Formula & Space group & System & Functional & Remark & Result & experiment \\
\hline
AlYCO & R3̄m, rhombohedral & - & PBEsol & - & cell volume per atom 13.2 A^3/atom & - \\
NiCo₄Sc₅ & P4/mmm, tetragonal & +1.6% axial strain in the [100] direction & HISS & - & net magnetization 0.17 Bohr magnetons per atom & - \\
HgTe & F4̄3m, cubic & - & r2SCAN & doubtful & κ_l,avg (300 K) 1.408 W/(m K); mean phonon thermal conductivity κ_ph at 300 K, excluding phonon-isotope scattering 1.411 W/(m K) & thermal conductivity = 2 W/(m K) (298 K, undoped) \\
Pt2Al & Cmc21 & on the lattice of Ni2Al & r2SCAN & - & average nearest-neighbor distance ⟨d_NN⟩ 2.376 Å; mean first-shell distance ⟨R⟩ for the Pt site 2.527 Å & - \\
SnSi2CGe2 & P3m1 & - & SevenNet-0 (machine-learned potential) & - & cell volume per atom 19.8 A^3/atom & - \\
InCd₂Sc₃La₃Mg₃ & Imm2, orthorhombic & - & PBEsol & - & formation energy -0.21 eV atom⁻¹ & - \\
ZnK₃F₆ & P1̄, triclinic & (001) biaxial strain, ε = +3% & PET-MAD-S 1.6 (machine-learned potential) & - & cell volume per atom 16.4 A^3/atom & - \\
HfSrO₃ & R3̄, rhombohedral & - & r2SCAN+D3(BJ) & doubtful: it includes the strain energy of another functional's geometry & formation energy -3.61 eV atom⁻¹ & HfSrO3 (monoclinic): formation enthalpy = -1783.6 kJ/mol, or -3.6972 eV/atom (298 K) \\
IrCu & Pm-3m & - & MACE-MPA-0 (machine-learned potential) & - & formation energy 0.30 eV atom⁻¹ & - \\
NiCdC₂O₆ & R3̄, rhombohedral & +2% biaxial strain in (0001), no Poisson relaxation & LDA & - & net magnetization 0.20 Bohr magnetons per atom & - \\
AuNiHfTi & P4mm, tetragonal & - & PBEsol & - & near-Fermi-level density of states (DOS, window half-width ≈ 0.2 eV) 0.679 states/eV per atom; average v_F 3.228 10⁵ m/s; shear modulus (VRH average) 68.95 GPa; VRH-averaged elastic modulus E 180.2 GPa; C11 209.5 GPa; C12 126.5 GPa & - \\
BaNi2Ga2 & C2/m & - & optB86b-vdW & - & computed electronic band gap 0.00 eV & - \\
Mg₂SrP₂ & I4/mmm, tetragonal & - & PBEsol & - & electron effective mass 0.27 mₑ & - \\
MoWTaHf & Pmmm, orthorhombic & fixed TiTaWMo cell & HSE06 & without LO-TO splitting & highest phonon wavenumber at q = 0 (without LO–TO splitting) 232 cm^-1 & - \\
Si₄C₃Ge & Pmm2, orthorhombic & - & PBEsol & without LO-TO splitting & highest phonon wavenumber at q = 0 (without LO–TO splitting) 798 cm^-1 & - \\
CdGeBr₆ & R3̄, rhombohedral & - & optB88-vdW & - & formation energy -0.82 eV atom⁻¹ & - \\
ZrSi₃C₄ & P4̄m2, tetragonal & - & HSE06 & - & computed electronic band gap 1.35 eV & - \\
RbCsGeCl₄ & I4mm, tetragonal & - & r2SCAN & - & reciprocal of the direction-averaged inverse hole effective mass 0.216 mₑ; highest Γ-point phonon frequency of the simulation cell 208.9 cm^-1 & - \\
Sn₄S₇O & P1, triclinic & - & r2SCAN & - & cell volume per atom 27.5 A^3/atom & - \\
PbZnP₂ & I4̄2d, tetragonal & - & rMS-RPBEl & - & formation energy 0.05 eV atom⁻¹ & - \\
AlGa₃P₃N & Pmm2, orthorhombic & - & r2SCAN+SOC & - & formation energy -0.54 eV atom⁻¹ & - \\
LaAcK₂O₄ & P2/m, monoclinic & - & PBEsol & - & cell volume per atom 19.0 A^3/atom & - \\
AlPO₄ & Cmmm, orthorhombic & fixed AlAsO₄ cell & HSE12 & - & computed minimum direct energy gap 4.191 eV & - \\
MgCdHf2O6 & Amm2 & - & PBEsol & doubtful: the cell and its end members may not have kept one structure & E_mix (ref. CdHfO₃ and MgHfO₃, both Cmcm) 6.240 meV atom⁻¹ & - \\
Zn₂Pt₂La & P4/mmm, tetragonal & - & HSE06 & - & cell volume per atom 19.7 A^3/atom & - \\
CuGePAs & R3m, rhombohedral & - & PBEsol & - & formation energy 0.00 eV atom⁻¹ & - \\
SnGe5 & Imm2 & - & WC & - & formation energy 0.02 eV atom⁻¹ & - \\
TaSbO₅ & P4/n, tetragonal & - & HSE06 & - & formation energy -2.02 eV atom⁻¹ & - \\
Bi₂Ag₂Ba₂SeS₅ & Pm, monoclinic & - & r2SCAN & - & electron effective mass 0.37 mₑ & - \\
MgSc2In & Cmcm & - & HSEsol & - & cell volume per atom 21.8 A^3/atom & - \\
BaZrP2 & R-3m & - & LDA & without LO-TO splitting & highest phonon wavenumber at q = 0 (without LO–TO splitting) 317 cm^-1 & - \\
Sc₂SbSe & P6̄m2, hexagonal & - & AM05+SOC & - & near-Fermi-level density of states (DOS, window half-width ≈ 0.2 eV) 0.504 states/eV per atom; average v_F 4.027 10⁵ m/s & - \\